Simulation summary

barium indium bismuth telluride (Ba2In13BiTe2) (Cmcm, #63) was studied in r2SCAN+rVV10, where its volume equals 30 Å³ per atom. Within r2SCAN+rVV10, barium magnesium bismuth arsenide (BaMgBiAs) (I4/mmm, #139) is found to have an ωp,mid/ωp,max (principal values) of 1. Within r²SCAN, chalcopyrite LiGaTe2 (I-42d) is found to have a high-frequency dielectric constant ε∞ (r2SCAN) of 6.66. Within r²SCAN, RhPtBe2 intermetallic (P4/mmm, #123) is found to have a mass density of 12.07 g cm⁻³, a formation energy ΔEcp relative to the most competing phases of 34 meV per atom, a cohesive energy Ec of 5.45 eV/atom and a total DOS at the Fermi energy of 0.21 per eV per atom. Within r²SCAN, Ag2GeS3 (Cmc2_1, #36) (remark: without LO-TO splitting) is found to have a highest optical phonon frequency at Γ of 415 1/cm. Within a learned potential, quasi-harmonic to first order, on a structure that the potential relaxed and DFT didn't, ZrMoP (P-62m) is found to have a direction-averaged linear CTE at 300 K (MLIP) of 6.6 ppm/K, an average coefficient of linear thermal expansion between 300 and 1000 K from a machine-learned interatomic potential of 7.2 ppm/K, a MLIP-predicted mode-averaged Gruneisen parameter at T = 300 K of 1.77, a constant-volume temperature derivative of pressure at 300 K from a machine-learned force field of 4.11 MPa/K, a MLIP-predicted coefficient of thermal expansion αa at 300 K of 5.3 ppm/K and a linear thermal expansion coefficient along the b axis at 300 K from a machine-learned potential of 5.3 ppm/K. Within r²SCAN, potassium barium bismuth oxide (KBaBi2O6) (Fm-3m, #225) is found to have an E_form of -1.7 eV/atom. CaBe3Zn intermetallic (I4mm, #107) was studied in PBEsol, harmonic, where its PBEsol frequency of the lowest zone-center optical mode (imaginary given as negative) equals 105 1/cm, its highest zone-centre vibrational frequency in PBEsol neglecting LO–TO splitting equals 571 1/cm, its minimum phonon wavenumber over wave vectors that double the unit cell (DFT-PBEsol, negative when imaginary) equals -131 1/cm, its most negative imaginary-mode wavenumber calculated with the PBEsol functional (0 if none) equals -131 1/cm and its highest phonon frequency calculated with PBEsol equals 576 1/cm. Within time-dependent LDA, lithium aluminum bromide (Li3AlBr6) (R3, #146) is found to have a main EELS peak energy (TDDFT) of 18.7 eV. Within r²SCAN, lithium palladium hydride (LiPdH) (P4/mmm, #123) is found to have a volume of 10 Å³ per atom. half-Heusler BiPdZr was studied in GGA-PBE, where its mass density equals 9.61 g cm⁻³, its formation energy ΔEcp relative to the most competing phases equals 134 meV per atom, its cohesive energy Ec equals 4.57 eV/atom and its total DOS at the Fermi energy equals 0.77 per eV per atom. iridium platinum aluminum phosphide (Ir2Pt3Al2P) (P-42m, #111) was studied in r²SCAN, where its computed energy band gap equals 0.0 eV. cubic barium fluoride was studied in r²SCAN, where its ε(0) equals 8. Experiment gives it a static permittivity of 7.34 (temperature doubtful, printed as about 20 K). Na9Li16Lu6Ir5 (P4/mmm) was studied in r²SCAN, where its spectral width of the hyperbolic region equals 0.00 eV, its chroma in the L*a*b* color space equals 13, its color coordinate L* equals 92, its color coordinate a* equals -2, its b* color value (+ yellow, − blue) equals 13 and its plasma energy (minimum over polarisation directions) equals 2.93 eV. Within r²SCAN, AsSeZr2 (R-3m, #166) is found to have a mass density of 6.67 g cm⁻³, a formation energy ΔEcp relative to the most competing phases of 150 meV per atom, a cohesive energy Ec of 5.49 eV/atom and a total DOS at the Fermi energy of 0.48 per eV per atom. Within r²SCAN, ordered Mg0.5Zn0.5Pd (I4/mmm, #139) is found to have a spectral width of the hyperbolic region of 0.00 eV, a chroma in the L*a*b* color space of 9, a color coordinate L* of 82, a color coordinate a* of 2, a b* color value (+ yellow, − blue) of 8 and a plasma energy (minimum over polarisation directions) of 5.98 eV. Within a learned potential, Reuss's bound at 300 K, on a structure that the potential relaxed and DFT didn't, magnesium ruthenium boride (MgRuB) (Pnma, #62) is found to have a MLIP-predicted bulk modulus (Reuss average) at 300 K of 159.5 GPa. YAgS2 (P-3m1) was studied in DD-r2SCANH with spin-orbit coupling, where its DD-r²SCANH Eg(min. direct) − Eg(fundamental) equals 0.22 eV. ordered Mg0.5Zn0.5Pt (P4/mmm, #123) was studied in GGA-PBEsol, where its ρ(300 K) for 8 nm × 8 nm wire equals 14.3 μΩ cm. Within r²SCAN, Sr2GaPb intermetallic (Amm2, #38) is found to have a volume of 34 Å³ per atom. LiAgSn2Te3 (R3m) (gap: HSE06, wavelength: 589, thickness: 500) was studied in r2SCAN with independent particles and HSE06's gap, where absorption reaches 1 per μm, where its absorption onset (α = 1 μm⁻¹) equals 1.08 eV. Within r2SCAN, for the best-conducting or the mean polarisation, Zr6RuTe2 (P-62m) is found to have a lowest plasmon energy (best-conducting or mean polarization) of 17.97 eV. Within r²SCAN, HfTiCH2 (P3m1, #156) (wavelength: 633, thickness: 10) is found to have a chroma in the L*a*b* color space of 9, a solar absorption efficiency of a flat surface of 47 %, a T_vis (daylight, 10 nm thick film) of 31 %, a spectral width of the hyperbolic region of 0.00 eV and a reflectance difference between polarizations at 633 nm of 1 points. Within r²SCAN, zinc phosphorus triselenide (R-3, #148) is found to have an electron density-of-states effective mass of 0.25 m0, an electron effective mass in the lightest direction of 0.15 m0, a heaviest principal electron mass of 0.74 m0, a CB to CB+1 separation ΔE at the CBM k-point of 0.77 eV, a m*_DOS,h of 3.37 m0 and an effective hole mass mh* along the direction of smallest mass of 0.50 m0. lanthanum tantalum fluoride (LaTaF8) (P-4, #81) was studied in r²SCAN, where its high-frequency dielectric constant ε∞ (r2SCAN) equals 2.79. Within the learned potential PET-MAD, at its own relaxed structure and not DFT's, Hf2N2Sb (I4/mmm, #139) is found to have a mean atomic volume of the MLFF-optimized structure of 17.33 Å³ per atom, a MLIP formation energy (MLIP-relaxed structures) of -1.365 eV/atom and a MLIP energy above competing phases (MLIP-relaxed structures) of 139 meV per atom. Within r²SCAN, potassium indium aluminum oxide (KInAl2O4) (P2_13, #198) is found to have a computed energy band gap of 3.3 eV. Within PET-OMAD, Reuss's bound at 300 K (on a structure that the potential relaxed and DFT didn't), calcium mercury silicide (CaHgSi) (P-62m, #189) is found to have a MLIP-predicted bulk modulus (Reuss average) at 300 K of 49 GPa. Within GGA-PBE, BaLaTl2 intermetallic (Fm-3m, #225) is found to have an E_form of -0.3 eV/atom. lithium neptunium oxide (LiNpO4) (R-3m, #166) was studied in r²SCAN, where its clamped-ion dielectric permittivity ε(∞) equals 8.36, its lowest optic-mode frequency ω_opt,min equals -159 1/cm and its max. Gamma-point phonon frequency (incl. LO/TO splitting) equals 860 1/cm. CaCuBeSi2 (I-4m2) was studied in r2SCAN+rVV10, where its volume equals 15 Å³ per atom. Within r²SCAN, Ni2In-type strontium hydride is found to have a hole mobility at p = 10¹⁹ cm⁻³ and 300 K (AMSET) of 255 cm²/(V s).